Calculated properties

Hf2Sr3O7 (Ccce) by DFT (r2SCAN) -> formation energy -3.53 eV per atom
CuCsO (I4/mmm) by DFT (r2SCAN) -> formation energy -1.07 eV per atom
ZrSr6Se8 (Fm-3m) by r2SCAN+rVV10 -> formation energy -2.20 eV per atom
ScGaB2O6 (R-3) by DFT (r2SCAN) -> formation energy -2.81 eV per atom
In5Ir (Pmma) by r2SCAN+rVV10 -> formation energy -0.17 eV per atom
Pr2Mn2Co15 (R-3m) by DFT (r2SCAN) -> formation energy -0.04 eV per atom
HfRh6Si3P (P-6m2) by DFT (r2SCAN) -> formation energy -0.92 eV per atom
AgSbO3 (C2/m) by DFT (r2SCAN) -> formation energy -1.14 eV per atom